hydroxyl-covered (0001) face of alpha-Al₂O₃ bearing 15.3 bridged OH groups per square nanometre, N atom (in C4H12NSi; bonded to 2 C and Si; accepting an H bond from O) of the adsorbed product of the step O-H* + SiMe2(NMe2)2 → O-SiMe2(NMe2)* + HNMe2, surface coverage 0.73 nm⁻²; r2SCAN on r2SCAN+rVV10 geometries (remark: the product may have lower forms); Bader charge of N (ground state): -1.54 e; Bader charge of N (with the core hole, counting its charge): -1.33 e; adsorbate's gain of Bader electrons with the core hole (which overstates the charge transfer): 0.13